First-principles data

At the transition-state theory on HSE06-D3(BJ)//r²SCAN+rVV10 with a ωB97M-V cluster correction level, the etch step (*O)3Si(OH) + H2O(g) + H2O(g) → (*O)2Si(OH)2 + *OH + H2O(g) (H2O breaking the Si-O back bond, with a second H2O as the proton's relay) on amorphous SiO2 with 1.4 free OH per nm² (at the Si that starts bonded to O at 1.62, O at 1.63, O at 1.65 and O at 1.66 Å, whose 1.66 Å bond breaks, 1.45 nm² cell) (remark: r2SCAN+rVV10 missed its lab check on barriers; one patch of a glass that a learned potential made; one site of one small amorphous model; the barrier may be largely the molecule's release from another site; the surface is metastable, as it has a lower form) shows a decadic logarithm of the barrier-crossing rate constant in s⁻¹ from the adsorbed state at 25 °C of 4.1, a decadic logarithm of the barrier-crossing rate constant in s⁻¹ from the adsorbed state at 250 °C of 7.4 and a decadic logarithm of the barrier-crossing rate constant in s⁻¹ from the adsorbed state at 600 °C of 9.2.